Calculated properties

Ca2PbBr6 (P-3m1, No. 164); PBE; hole effective mass m_h* harmonically averaged over directions: 0.938 m₀; Hill shear modulus: 7.88 GPa; isotropic Young's modulus in the Voigt–Reuss–Hill (VRH) scheme: 21.80 GPa; elastic constant C11: 41.76 GPa; elastic constant C12: 22.17 GPa
CoRu (P6_3/mmc, No. 194); MACE-MPA-0 (machine-learned potential); lowest Γ-point phonon frequency excluding acoustic modes (imaginary reported as negative): 109.7 cm-1